Simulation summary

- wurtzite GaN (space group P6₃mc), In_Ga–Ca_Ga, charge 0, spin 1/2, about C1 symmetry, nucleus: Ga with 4 N at 1.93 to 1.95 Å, 4.66 Å from the atom with the most spin: r²SCAN on HSE06 geometries (remark: the isotropic part lacks core polarization; in a test radical the isotropic part was over 25% off the all-electron value) ⁶⁹Ga isotropic hyperfine coupling -15.6 MHz, b(⁶⁹Ga) (axial hf term, A∥ = a + 2b) 3.26 MHz